Simulation summary

According to harmonic transition-state theory on optB88-vdW//rev-vdW-DF2, the reaction IrCl* → Ir* + Cl* on Al/Ir-terminated IrAl(110) precovered with 3.9 I per nm² (slab cell with a surface area of 1.02 nm²) (remark: the same calculation in rev-vdW-DF2 missed its lab check on clean surfaces' barriers) has a log10 of the forward rate constant in s⁻¹ (200 °C) of 7.5, a log10 of the forward rate constant in s⁻¹ (300 °C) of 8.5, a log10 of the forward rate constant in s⁻¹ (400 °C) of 9.1 and a log10 of the backward rate constant in s⁻¹ (300 °C, per site at unit coverages) of 10.3.
According to HSE06 ΔSCF on r²SCAN+rVV10 geometries, a C atom (bonded to 3 H and C; 1.8 Å above the adsorbate-free surface's top heavy atom; one of 2 alike) of intact adsorbed GaEt3 on β-Si3N4(0001) slab terminated by 6.0 OH and 6.0 NH per square nanometer of surface (adsorbate coverage of 0.67 per nm²) (remark: not checked against measurements; the surface is metastable, as it has a lower form) has a core-level C 1s binding-energy shift (relative to C bonded to 3 H and C in gaseous GaEt3) of -0.80 eV.
At the RPBE ΔSCF on r²SCAN+rVV10 geometries level, a surface Ni atom (bonded to H and 9 Ni; level with the adsorbate-free surface's top heavy atom; one of 2 alike) beside the adsorbed product of the step SiH4 → SiH3* + H* on pristine Ni(111) (adsorbate coverage of 1.20 per nm²) (remark: its lab check passed, but had no case like this; the product may have lower forms; about the mean of a spin-split line) shows a core-level Ni 2p3/2 binding-energy shift (relative to the substrate's own line) of -0.21 eV.
At the ωB97X-D3(BJ) level, the Zn(C2H4)(C2H5) + NH3 abstraction channel of the gas-phase Zn(C2H5)2 + NH2 reaction shows a C-H distance (reacting bond in the first reactant) of 1.10 Å, a C-H Mayer bond order (reacting bond in the first reactant) of 0.98, a Hirshfeld charge on the Zn in the first reactant of 0.48 e and a Hirshfeld charge on the C at the reaction site in the first reactant of -0.14 e.
At the r2SCAN meta-GGA level, iron impurity on a germanium site at a pure-edge Lomer dislocation in cubic Ge in Fd-3m (Burgers vector 1/2⟨110⟩, line along ⟨110⟩, glide plane (001), core structure: 5/7 ring, one defect per 16.1 Å of line) (remark: the crystal between the cell's cores is strongly sheared) shows a distance from Fe to its nearest atom (in the bulk, charge -1) of 2.41 Å, a Löwdin charge of Fe (in the bulk, charge -1) of 1.01 e and a Hirshfeld moment of Fe (in the bulk, charge -1) of 3.52 μB.
At the rev-vdW-DF2//r²SCAN+rVV10 level, the reaction Cu(PMe3)2* + Cl* → Cu vacancy + CuCl(PMe3)2(g) at a top Cu atom (originally bonded to 3 Cl) on (110) surface of CuCl (1.60 nm² slab cell) (remark: not checked against measurements; a state may be metastable; the whole slab distorted, so it may not be the real surface) shows a desorption energy of the etch product of 1.86 eV.
According to r²SCAN+rVV10, an isolated Co adatom on Al(111) with 25% Pt in the top layer (remark: this method missed its lab check on metal adatoms; a lower site may have been missed; the adatom is metastable, as it's lower once it enters or rearranges the surface; functionals disagree on its spin; the added element's arrangement is assumed) has an adsorption energy from the free atom (negative if bound) of -2.973 eV.
At the ωB97M-V//r²SCAN+rVV10 level, the ligand transfer F* + SiCl4 → Cl* + SiFCl3, which hands Cl to a top Zr atom (originally bonded to 6 F; already with 2 Cl in place of as many F) on β-ZrF4(100) (1.54 nm² cell) (remark: not checked against measurements) shows an adsorption energy before reaction (negative if bound) of -0.58 eV and a reaction energy (from the separated reactants to the adsorbed products, before desorption) of 0.28 eV.
According to r2SCAN meta-GGA, an O atom (bonded to 2 In and 2 Zn; 2.96 Å from the defect) at interstitial H (charge +1; as a hydroxyl; nearest metals Zn at 2.2 Å, Zn at 2.3 Å, Zn at 2.4 Å, Zn at 2.5 Å and Zn at 2.6 Å) in amorphous indium zinc oxide with an atomic In:Zn ratio of 1:5 (remark: not checked against measurements; a learned potential made the glass; without the cell's charged background, about 0.2 eV higher per unit of positive charge; with the core hole its sign may differ) has an initial-state O 1s binding-energy shift (relative to its element's mean in the defect-free film) of 0.39 eV and an initial-state O 1s binding-energy shift (relative to the same atom without the defect) of 0.10 eV.
At the HSE06 hybrid DFT level, N on O's site next to a vacancy of In in bixbyite In2O3 in Ia-3 (charge 0, spin 1, on the In site with 6 O at a mean 2.19 Å, about C1 symmetry, nucleus: O with 1 N at 1.24 Å, 1.24 Å from the atom with the most spin) shows a net p spin on the atom (in its PAW sphere) of 0.460 electrons.
According to transition-state theory on PBEsol with r²SCAN+rVV10's prefactor, a lone Ru adatom on stepped Re(0001) at the B step (triangular microfacet) (remark: the same calculation in r2SCAN+rVV10 missed its lab check on barriers) has a rate per path of hopping along the step's foot (25 °C) of 200 s⁻¹, a rate per path of hopping along the step's foot (100 °C) of 20000 s⁻¹, a rate per path of hopping along the step's foot (250 °C) of 3.6e+06 s⁻¹ and a rate per path of hopping along the step's foot (400 °C) of 6.5e+07 s⁻¹.
According to ωB97X-D3(BJ), the post-reaction complex of the ligand exchange RhCl3 + SiH2I2 → RhCl2I + SiH2ClI in the gas phase (singlet state) (remark: a ground state's spin is unsure) has an entropy at 298 K and 1 bar relative to the separated reactants of -179.0 J/(mol K).
According to harmonic transition-state theory on rev-vdW-DF2, the splitting of Co(CO)4* into Co(CO)3* and CO* on the silicon-terminated (111) face of CoSi2 already carrying 5.4 adsorbed iodine atoms per square nanometer (slab cell with a surface area of 1.12 nm²) (remark: this method missed its lab check on clean surfaces' barriers; the barrier may be too high, as the path starts above the reactants' lowest state; may be too fast, as any rise to the separated fragments isn't counted) has a log10 of the forward rate constant in s⁻¹ (200 °C) of 8.0, a log10 of the forward rate constant in s⁻¹ (300 °C) of 8.7, a log10 of the forward rate constant in s⁻¹ (400 °C) of 9.2 and a log10 of the reaction probability per collision from the gas (300 °C, if the layer doesn't block it) of -0.5.
At the RPBE//rev-vdW-DF2 level, the reaction Ru(CH2CHCHCH2)(PhEt)(g) → Ru(s) + cyclo[C(CHCH2)CHCHCHCHCH](g) + 2 C2H4(g) (PhEt: ethylbenzene) (remark: this method missed its lab check, putting depositions too far uphill) shows an electronic reaction energy of 0.05 eV, a reaction free energy with each gas at 1 bar (200 °C) of -1.78 eV, a reaction free energy with each gas at 1 bar (300 °C) of -2.13 eV and a reaction free energy with each gas at 1 bar (400 °C) of -2.47 eV.
At the r2SCAN meta-GGA level, a Zn atom (bonded to 4 O; 2.40 Å from the defect) at interstitial H (charge -1; as a hydroxyl; nearest metals Zn at 2.4 Å, Zn at 2.5 Å, Zn at 2.5 Å, Ga at 2.5 Å and Zn at 2.9 Å) in In-Ga-Zn oxide (amorphous, 1:1:2 metal atomic ratio) (remark: not checked against measurements; a learned potential made the glass; it may ionize in a larger cell; metals trap two of the electrons, and in HSE06 such forms are almost never as stable as charge +1; without the cell's charged background, about 0.2 eV higher per unit of positive charge; with the core hole its sign may differ) shows an initial-state Zn 1s binding-energy shift (relative to its element's mean in the defect-free film) of 0.22 eV and an initial-state Zn 1s binding-energy shift (relative to the same atom without the defect) of 0.20 eV.
At the r²SCAN ΔSCF on r²SCAN+rVV10 geometries level, a surface O atom (bonded to Hf, and to Al of the adsorbate; 1.3 Å below the adsorbate-free surface's top heavy atom) beside the adsorbed product of the step O-H* + AlCl3 → O-AlCl2* + HCl on amorphous HfO2 with a surface OH density of 6.7 nm⁻² (adsorbate coverage of 0.84 per nm²) (remark: its lab check passed, but had no case like this; one small patch, and a learned potential made the glass; the product may have lower forms) shows a core-level O 1s binding energy (from the vacuum level of the adsorbate-free surface, calibrated to one measured line) of 534.15 eV, a core-level O 1s binding-energy shift (relative to the substrate's own line) of -0.20 eV, an initial-state part of the O 1s shift (relative to the substrate's own line) of -0.73 eV and a final-state (screening) part of the O 1s shift (relative to the substrate's own line) of 0.53 eV.
At the HSE06 ΔSCF on r²SCAN+rVV10 geometries level, a surface O atom (bonded to H and Si, and to Hf of the adsorbate; donating an H bond to O; 3.8 Å below the adsorbate-free surface's top heavy atom) beside reacted Hf(OMe)4 (turned into C4H13HfO4 (with H from the slab, on O)) on a-SiO2 with 2.1 OSiMe3/nm² and 2.1 OH/nm² (adsorbate coverage of 0.69 per nm²) (remark: its lab check passed, but had no case like this; one small patch, and a learned potential made the glass; the surface is metastable, as it has a lower form; other products may be lower) shows a core-level O 1s binding energy (from the vacuum level of the adsorbate-free surface, calibrated to one measured line) of 538.41 eV and a core-level O 1s binding-energy shift (relative to the substrate's own line) of 0.87 eV.
At the r²SCAN+rVV10 level, clean GaSb(110) with adsorbed WF6 (molecular adsorbate, areal density 0.63 nm⁻²) (remark: the gap nearly closes, so it's sensitive to the cell and method) shows a shortest bond from adsorbate F to surface Ga of 2.35 Å and a largest change in W-F bond length on adsorption of 0.056 Å.
According to rev-vdW-DF2, solid-state Mo2Cl10 (molecular crystal in the P21/c structure, primitive cell of 4 formula units) (remark: the crystal's vibrations may need more k-points; the crystal's electronic state is unsure) has a lowest optical phonon wavenumber at Γ of 24 cm-1.
According to ωB97M-V/SMD//B3LYP-D4, Si–N bond cleavage in the silicon nitride cluster model Si(NHSiH3)3-NH2 by two HF molecules in aqueous solution (reactants plus 3 explicit H2O, preformed etchant complex conc. 1 M, associative mechanism) (remark: this method missed its lab check) has a Gibbs energy of the intermediate relative to the separated reactants (adduct, 25 °C) of -44.2 kJ/mol.
At the LAK on r²SCAN geometries level, Ge-substituted GaP (F-43m, 1.56% Ge occupancy on the P site, 3.9×10²⁰ cm⁻³) (periodic charge-neutral doping, pristine r2SCAN lattice constants, SOC not included) (remark: not checked against measurements; its carriers are neither clearly free nor bound) shows a shift of the conduction band edge on doping (aligned at the host's cores) of 0.023 eV, a spectral weight kept by the conduction band edge of 99 % and a share of the conduction band edge on Ge of 0.3 %.
According to PBEsol on HSE06 geometries, a W–vacancy defect pair (W_Hf–v_O) in HfZrO4 in Pc (polar orthorhombic phase, alternating Hf/Zr (001) layers, charge state +1, S = 1/2, O site coordinated by 2 Hf and 2 Zr (average distance 2.19 Å), approximately C1 symmetry) has a net spin on all the Hf atoms of 0.02 electrons, a net spin on all the O atoms of 0.23 electrons, a net spin on all the W atoms of 0.70 electrons and a net spin on all the Zr atoms of 0.05 electrons.
At the r2SCAN meta-GGA level, a free-standing 3.11 nm thick (110) film of CuAl2 in I4/mcm (29 atomic layers, both faces Al-terminated and cut 1.35 Å above the next Al layer, with 4.9 F atoms/nm² adsorbed in an ordered layer on the top face, 300 K, current along [001], by projection on atomic spheres) shows a share of the ballistic conductance (layer 24 from the top, Al) of 1.7 %, a share of the ballistic conductance (layer 25 from the top, Al) of 3.3 %, a share of the ballistic conductance (layer 26 from the top, Al) of 1.4 %, a share of the ballistic conductance (layer 27 from the top, Cu) of 7.9 %, a share of the ballistic conductance (layer 28 from the top, Al) of 1.4 % and a share of the ballistic conductance (layer 29 from the top, Al) of 3.3 %.
At the LAK ΔSCF on r²SCAN geometries level, an O atom (neighbours Ga at 1.83 Å (which has 4 O), In at 2.12 Å (5 O), In at 2.17 Å (5 O); 2.51 Å from the defect) at an O vacancy holding one H (charge +1; as H on metal; the missing O was bonded to 2 In and 1 Ga; nearest metals Ga at 1.7 Å, In at 2.1 Å, In at 2.3 Å, Ga at 3.4 Å and Ga at 3.5 Å) in amorphous indium gallium oxide with an atomic In:Ga ratio of 1:2 (remark: not checked against measurements; a learned potential made the glass; without the cell's charged background, about 0.2 eV higher per unit of positive charge) shows a core-level O 1s binding-energy shift (relative to its element's mean in the defect-free film) of -0.01 eV.